Task: estimate the r²SCAN+rVV10 result for tetragonal BaNb7O9(001) covered by tetragonal TiAlN2(001) [rock salt (100)].
Answer: work per unit area to separate the interface into two free surfaces 3.07 J m⁻², closest atomic contact across the interface 2.05 Å and contact potential difference Φ(TiAlN2) − Φ(BaNb7O9) -1.33 eV

Task: estimate the DFT (r2SCAN) result for Zn6P3N (#137).
Answer: magnetic moment 0.00 μB/atom

Task: estimate the DFT (r2SCAN) result for the GaN–a-AlO1.29N0.14 interface (remark: a learned potential made the glass).
Answer: volumetric mass density of the gate dielectric 2.98 g/cm3 and optical dielectric constant of the insulator 2.84

Q: What does r²SCAN+rVV10 give for orthorhombic Zn2SnO4(001) [spinel (100)] covered by tetragonal Ta3B2(100)?
A: The closest atomic contact across the interface is 2.01 Å and the interfacial dipole is 0.422 eV.

Task: estimate the r²SCAN+rVV10 with HSE06 band edges result for Fm-3m SrF2(110) on Imma MgB7(010).
Answer: valence band lineup (SrF2 measured from MgB7) -6.20 eV and conduction band lineup (SrF2 measured from MgB7) 0.720 eV

Task: estimate the r²SCAN+rVV10 result for zircon-type HfSiO4(101) covered by cubic CdTe(110).
Answer: work per unit area to separate the interface into two free surfaces 0.458 J m⁻², closest atomic contact across the interface 2.35 Å and interfacial dipole 0.375 eV

Task: estimate the r²SCAN+rVV10 result for cubic CsF(100) covered by cubic TiN(100) (remark: this method failed a lab check: work of separation).
Answer: work per unit area to separate the interface into two free surfaces 0.511 J m⁻²

Q: What does r²SCAN+rVV10 give for cubic TiN(100) covered by cubic TiC(100)?
A: The work per unit area to separate the interface into two free surfaces is 4.03 J m⁻², the closest atomic contact across the interface is 2.10 Å and the contact potential difference Φ(TiC) − Φ(TiN) is 1.72 eV.